Calculated properties

Calculations on Cu2CdSnSe2Te2 in Fmm2 with rSCAN (remark: doubtful: it includes the strain energy of another functional's geometry) yield a formation energy from the elements of -0.3 eV/atom.

With DFT-PBEsol, we obtain for Na2PdF3Br in Amm2, orthorhombic an atomic volume of 16 Å³ per atom.

With rVV10, we obtain for C3IN in P2_1/m, monoclinic a min. optical phonon freq. at Γ (imag. as negative) of 35.78 cm^-1.

Calculations on CoNi2 in I4/mmm, tetragonal ((001) biaxial strain, ε = +1%) with SevenNet-0 (machine-learned potential) yield an atomic volume of 11 Å³ per atom.

With DFT (r2SCAN), we obtain for MgZn3Se2Te2 in P3m1 a min. optical phonon freq. at Γ (imag. as negative) of 35.30 cm^-1, an average lattice thermal conductivity at 300 K of 7.777 W m⁻¹ K⁻¹, a κ_L perpendicular to c at 300 K of 8.365 W m⁻¹ K⁻¹ and a Tr(κ_L)/3 at 300 K with zero isotopic mass variance of 8.143 W m⁻¹ K⁻¹.

Calculations on HfSeH2 in R-3m with vdW-DF3-opt1 yield a calculated direct band gap of 0.909 eV.

With DFT-PBEsol, we obtain for SnCSi in Imm2, orthorhombic (remark: without LO-TO splitting) a maximum zone-center phonon frequency (no LO-TO splitting) of 603 cm^-1.

With PET-OMat-S (machine-learned potential), we obtain for RhCu2Al3 in P4/mmm, tetragonal an atomic volume of 13 Å³ per atom.

Calculations on BaZn2GeGa in I4mm with hybrid DFT (HSE06) yield a bulk modulus of 54 GPa.

With hybrid DFT (HSE06), we obtain for RuRh4Al5 in P4/mmm, tetragonal a C33 of 411.1 GPa, a C44 of 120.2 GPa, a Poisson's ratio (Hill) of 0.255, a longitudinal sound velocity v_l (polycrystalline) of 6.886 km/s, a polycrystalline transverse sound velocity of 3.948 km/s and a Debye temperature (elastic) of 554.2 K.

With DFT (LDA), we obtain for YBiO2I2 in P4mm, tetragonal an atomic volume of 23 Å³ per atom.

With DFT (LDA), we obtain for K2LaRuO6 in Fm-3m a formation energy from the elements of -2.0 eV/atom.